Computed values

Task: estimate the r2SCAN result for PdRuMoO6 [P1] (remark: the magnetic order is undecided).
Answer: net magnetization 0.05 μB per atom

Task: estimate the r2SCANh result for As1 Fe2 O3 Sc1 Sr1 [No. 107].
Answer: net magnetization 0.00 μB per atom

Task: estimate the r2SCANh result for CuMg4V2O10 [C2].
Answer: net magnetization 0.00 μB per atom

Task: estimate the r2SCAN+U result for CdNiO2 [R-3m].
Answer: net magnetization 0.00 μB per atom

Task: estimate the r2SCAN+U+rVV10 result for Cu4PtO5 [C2/m] (remark: the magnetic order is undecided).
Answer: net magnetization 0.20 μB per atom

Task: estimate the r2SCAN result for the manganese titanium nitride Mn3TiN3 [No. 221].
Answer: net magnetization 0.46 μB per atom

Q: What does r2SCAN+rVV10 give for the lutetium silver bromide LuAg3Br6 [No. 10]?
A: The net magnetization is 0.00 μB per atom.

Q: What does r2SCAN+rVV10 give for the ruthenium iridium oxide Ru2IrO7 [No. 14]?
A: The net magnetization is 0.00 μB per atom.

Q: What does r2SCAN+rVV10 give for Br1 Co2 N1 [No. 5]?
A: The net magnetization is 0.00 μB per atom.

Task: estimate the r2SCAN result for NbPt3 intermetallic [No. 221] (remark: the magnetic order is undecided).
Answer: net magnetization 0.00 μB per atom

Task: estimate the r2SCAN+U result for KMgFe(PO4)2 [P21/c].
Answer: net magnetization 0.00 μB per atom

Task: estimate the r2SCAN+U result for the lithium manganese oxide Li7Mn20O40 [No. 8] (remark: the magnetic order is undecided).
Answer: net magnetization 0.88 μB per atom

Task: estimate the r2SCAN+U+rVV10 result for F6 Pt1 S1 Ti1 [No. 20].
Answer: net magnetization 0.00 μB per atom

Task: estimate the r2SCAN result for B2 F2 Mg1 O3 [No. 4].
Answer: net magnetization 0.00 μB per atom

Q: What does r2SCAN+rVV10 give for AgBi3 intermetallic [No. 229]?
A: The net magnetization is 0.00 μB per atom.

Q: What does r2SCAN+rVV10 give for PdAs2S4 [C2/m]?
A: The net magnetization is 0.00 μB per atom.

Task: estimate the r2SCAN+U result for CoAlBO4 [Pnma].
Answer: net magnetization 0.00 μB per atom

Q: What does r2SCAN give for the calcium zinc cobalt telluride CaZn2CoTe4 [No. 8]?
A: The net magnetization is 0.00 μB per atom.

Q: What does r2SCAN+rVV10 give for CaCl2F8 [P4/mcc]?
A: The net magnetization is 0.00 μB per atom.

Q: What does r2SCAN+U give for Mg3Ti2O6 [C2/m]?
A: The net magnetization is 0.00 μB per atom.

Task: estimate the r2SCAN+U result for Ni1 O3 Sb1 [No. 148].
Answer: net magnetization 0.00 μB per atom

Task: estimate the r2SCAN result for the zinc nitride Zn2N [No. 206].
Answer: net magnetization 0.00 μB per atom

Q: What does r2SCAN give for the molybdenum silver silicide Mo3Ag2Si5 [No. 129]?
A: The net magnetization is 0.00 μB per atom.

Q: What does r2SCAN+U give for the magnesium manganese vanadium oxide Mg5MnV2O8 [No. 24]?
A: The net magnetization is 0.00 μB per atom.